DFT results

Formula  Symmetry  Case  Functional  Total aluminum spin population [electrons]  Total oxygen spin population [electrons]  Total zirconium spin population [electrons]
α-Al2O3  R-3c  Zr on Al's site, charge 0, spin 1/2, about C1 symmetry  PBEsol on HSE06 geometries  0.05  0.29  0.66